Crystal & Symmetry & Case & Functional & Remark & Net spin on all the Ge atoms [electrons] & Net spin on all the Hg atoms [electrons] & Net spin on all the Si atoms [electrons] \\
\hline
zinc-blende SiGe & #216 & mercury-for-silicon substitution (Hg$_{Si}$), an ordered alloy, charge -1, spin 1/2, about Cs symmetry & HSE & sensitive to the k-mesh & 0.61 & 0.12 & 0.27 \\